Within r²SCAN+rVV10, the etch step (*Ge)(*GeH)2Ge• + Cl2(g) → (*Ge)(*GeH)2GeCl + Cl(g) (the dangling bond taking Cl from Cl2) on H-terminated Ge(110) (one H per surface Ge atom) (1.36 nm² cell) (remark: other bonds change too; without the halogen atom's spin-orbit coupling) is found to have a ΔE_ZPE (separated reactants → separated products) of 0.00 eV.
The etch step (*N)2(*NH)SiCl + HCl(g) → (*N)(*NH)SiCl2 + *NH (HCl breaking the Si-N back bond (to *N)) on β-Si3N4(0001) with 6.0 × 10¹⁴ Cl/cm² and 6.0 × 10¹⁴ NH/cm² (1.50 nm² cell) was studied in r²SCAN+rVV10 (remark: the product is barely a minimum), where its ZPE correction to the reaction energy (separated reactants → product) equals 0.14 eV.
The etch step (*Si)Si(OH)3 + H2O(g) + H2O(g) → *SiH + H2O(g) + Si(OH)4(g) (H2O breaking the last Si-Si back bond, with a second H2O as the proton's relay; once the site has reacted with 2 H2O) on H-terminated Si(110) (one H per surface Si atom) (1.25 nm² cell) was studied in r²SCAN+rVV10 (remark: may include the relief of strain in an etched pit), where its ΔE_ZPE (separated reactants → separated products) equals -0.01 eV.